Computed values

GeSbScTe<sub>4</sub> (R3m) (ε<sub>biax</sub> = +2% in the (0001) plane, all other strains zero) was studied in rVV10, where its theoretical band gap equals 0.2 eV.

In experiments on Zr (Im-3m), the density is 6.45 g/cm³ (β, high-temperature phase, first solid formed on freezing) and a = 3.61 Å (β, bcc, above 840 C). body-centered cubic zirconium was studied in DFT (PBE), where its density equals 6.621 g/cm³, its mean distance to the nearest neighbour equals 3.098 Å, its lattice constant a equals 3.577 Å and its shortest distance from Zr to another atom equals 3.098 Å.

Within DFT (PBE), ordered Cd<sub>0.5</sub>Hg<sub>0.5</sub>S (P3m1) is found to have a lowest optical phonon at the zone centre (negative if imaginary) of 35.08 cm⁻¹.

Within r2SCAN meta-GGA, MoV<sub>3</sub>W<sub>4</sub>Zr<sub>2</sub> (Cmm2) is found to have a longest distance from V to its first shell of neighbours of 3.149 Å.

ordered Si<sub>0.5</sub>Ge<sub>0.2</sub>Sn<sub>0.3</sub> (Cm) ((001) biaxial strain, ε = +2%) was studied in PET-OMat-S (machine-learned potential), where its volume equals 26 Å³ per atom.

Within DFT (PBE), ClHOZr (Pmm2) ((001) biaxial strain, ε = -1.6%) is found to have a density of states within about 0.2 eV of the Fermi level of 0.620 states/eV per atom, a mean Fermi velocity of 2.153 10⁵ m/s, an energy relative to the unstrained cell of 4.607 meV/atom and a mean in-plane stress, positive in tension of -2.996 GPa.

Within DFT (PBEsol), ordered GaP<sub>0.5</sub>Sb<sub>0.5</sub> (R-3m) is found to have a volume of 20 Å³ per atom.

Within revPBE, CoCu<sub>3</sub> (Cmmm) is found to have a net magnetic moment of 0.4 μB per atom.

A 2D sheet of Bi<sub>5</sub>SbSe<sub>9</sub> was studied in optB88-vdW, where its electron affinity equals 5.2 eV.

SeSnTe<sub>3</sub>W (P3m1) was studied in vdW-DF, where its density of states within about 0.2 eV of the Fermi level equals 0.335 states/eV per atom.

Within GFN1-xTB (tight binding), epsilon-dititanium nitride (P4<sub>2</sub>/mnm) (uniaxial strain ε = -1.5% along [100]) (remark: without LO-TO splitting) is found to have a highest zone-center phonon frequency of 327 cm⁻¹.

ordered Ge<sub>1.5</sub>Si<sub>0.5</sub>C (P3m1) was studied in r²SCAN+rVV10, where its density of states within about 0.2 eV of the Fermi level equals 0.258 states/eV per atom.

Cs<sub>2</sub>Pt<sub>3</sub>S<sub>2</sub>Se<sub>2</sub> (Fmm2) (uniaxial strain ε = -3% along [100]) was studied in SevenNet-l3i5 (machine-learned potential), where its energy relative to the unstrained cell equals 2.133 meV/atom and its uniaxial stress, positive in tension equals -0.703 GPa.

ordered KTa<sub>0.5</sub>Nb<sub>0.5</sub>S<sub>3</sub> (P4/mmm) was studied in SevenNet-l3i5 (machine-learned potential), where its shear modulus (Hill average) equals 31.85 GPa, its Young's modulus (Hill average) equals 83.74 GPa, its elastic constant C11 equals 148.1 GPa, its elastic constant C12 equals 39.14 GPa, its elastic constant C13 equals 38.83 GPa and its elastic constant C33 equals 147.6 GPa.

Mo<sub>2</sub>Nb (Fmmm) was studied in DFT (PBE) (remark: without LO-TO splitting), where its highest zone-center phonon frequency equals 230 cm⁻¹.

When HfS2 (P-3m1) is measured, the bulk modulus is 31.9 GPa. Within optB88-vdW, HfS<sub>2</sub> (hafnium disulfide) (P6<sub>3</sub>mc) is found to have a bulk modulus of 41 GPa.